r2SCAN run on ScZr2NiIr2Al3 in Amm2 finished: scandium electric field gradient (Vzz) = 2.62 ×10²¹ V/m², EFG asymmetry (Sc) = 0.17, Sc quadrupolar coupling constant CQ (absolute value) = 14.0 MHz, highest-frequency Sc NQR line = 2.98 MHz, zirconium electric field gradient (Vzz) = 6.10 ×10²¹ V/m², EFG asymmetry (Zr) = 0.60
r2SCAN run on orthorhombic MnFeAl2 in Pmm2, #25 finished: manganese electric field gradient (Vzz) = 2.04 ×10²¹ V/m², EFG asymmetry (Mn) = 0.94, Mn quadrupolar coupling constant CQ (absolute value) = 16.3 MHz, highest-frequency Mn NQR line = 4.35 MHz, iron electric field gradient (Vzz) = -3.40 ×10²¹ V/m², EFG asymmetry (Fe) = 0.48
r2SCAN+rVV10 run on C6H6ClN3O2 in Pc finished: chlorine electric field gradient (Vzz) = 34.4 ×10²¹ V/m², EFG asymmetry (Cl) = 0.23, Cl quadrupolar coupling constant CQ (absolute value) = 68.0 MHz, highest-frequency Cl NQR line = 34.3 MHz
r2SCAN run on hexagonal Ni2Zn3Sn2 in P6_3/mmc, #194 finished: tin electric field gradient (Vzz) = -0.41 ×10²¹ V/m², EFG asymmetry (Sn) = 0.00
r2SCAN run on β-BaCu4S3 finished: barium electric field gradient (Vzz) = -6.24 ×10²¹ V/m², EFG asymmetry (Ba) = 0.56, Ba quadrupolar coupling constant CQ (absolute value) = 35.6 MHz, highest-frequency Ba NQR line = 18.7 MHz
r2SCAN+U+rVV10 run on saltonseaite (K3NaMnCl6) finished: potassium electric field gradient (Vzz) = -0.71 ×10²¹ V/m², EFG asymmetry (K) = 0.96, K quadrupolar coupling constant CQ (absolute value) = 1.03 MHz, highest-frequency K NQR line = 0.591 MHz, sodium electric field gradient (Vzz) = -0.53 ×10²¹ V/m², EFG asymmetry (Na) = 0.00
r2SCAN run on cubic Sr3Ni4Ga4 in I-43m, #217 finished: strontium electric field gradient (Vzz) = -13.2 ×10²¹ V/m², EFG asymmetry (Sr) = 0.00, Sr quadrupolar coupling constant CQ (absolute value) = 97.6 MHz, highest-frequency Sr NQR line = 16.3 MHz, nickel electric field gradient (Vzz) = -0.45 ×10²¹ V/m², EFG asymmetry (Ni) = 0.00
r2SCAN run on orthorhombic SrCaCuGe2Si in Fmmm, #69 finished: germanium electric field gradient (Vzz) = 4.74 ×10²¹ V/m², EFG asymmetry (Ge) = 0.69, Ge quadrupolar coupling constant CQ (absolute value) = 22.5 MHz, highest-frequency Ge NQR line = 3.60 MHz, silicon electric field gradient (Vzz) = 2.62 ×10²¹ V/m², EFG asymmetry (Si) = 0.21
r2SCAN run on Sr3CuAg in C2/m finished: copper electric field gradient (Vzz) = 3.74 ×10²¹ V/m², EFG asymmetry (Cu) = 0.89, Cu quadrupolar coupling constant CQ (absolute value) = 19.9 MHz, highest-frequency Cu NQR line = 11.2 MHz, silver electric field gradient (Vzz) = -3.86 ×10²¹ V/m², EFG asymmetry (Ag) = 0.12
r2SCAN run on monoclinic La3Co2Ge4 in C2/m, #12 finished: cobalt electric field gradient (Vzz) = -8.47 ×10²¹ V/m², EFG asymmetry (Co) = 0.73, Co quadrupolar coupling constant CQ (absolute value) = 86.0 MHz, highest-frequency Co NQR line = 17.4 MHz
r2SCAN run on orthorhombic RbNaReH9 in Pnma, #62 finished: rubidium electric field gradient (Vzz) = 2.02 ×10²¹ V/m², EFG asymmetry (Rb) = 0.51, Rb quadrupolar coupling constant CQ (absolute value) = 6.53 MHz, highest-frequency Rb NQR line = 3.40 MHz, sodium electric field gradient (Vzz) = -0.142 ×10²¹ V/m², EFG asymmetry (Na) = 0.77
r2SCAN run on monoclinic Y4AgSe2S in P2/m, #10 finished: silver electric field gradient (Vzz) = -7.52 ×10²¹ V/m², EFG asymmetry (Ag) = 0.75, sulfur electric field gradient (Vzz) = -1.34 ×10²¹ V/m², EFG asymmetry (S) = 0.86, S quadrupolar coupling constant CQ (absolute value) = 2.25 MHz, highest-frequency S NQR line = 1.26 MHz